Simulation summary

We ran optB86b-vdW on RhP2 [Pa-3] and found that its density is 5.96 g/cm³, its energy above the convex hull of competing phases is 153 meV/atom and its N(E$_{F}$) is 0.65 per eV per atom. As measured, RhP2 (arsenopyrite, P21/c) has a density of 6.053 g/cm³ (298 K).
When DyCuZnAl$_{2}$ [#107] is calculated with PBEsol, the volume is 17.2 Å³ per atom.